Calculations on Mn3Te2Cl4 in No. 14 with a study of an altermagnet's splitting in HSE06 (with r2SCAN+rVV10's k-mesh correction) (remark: from a coarse k-mesh) yield a HSE06 mean altermagnetic band splitting of 0.041 eV.